{"compound": "Zn2STe", "space_group": "P3m1", "system": "+3% uniaxial strain along [0001], other dimensions held", "method": "GLLB-SC", "calculated smallest direct gap [eV]": 0.619}
{"compound": "Pd4Cr", "space_group": "I4/m", "method": "HSE06", "remark": "not the ground state", "net moment [μB/atom]": 0.72}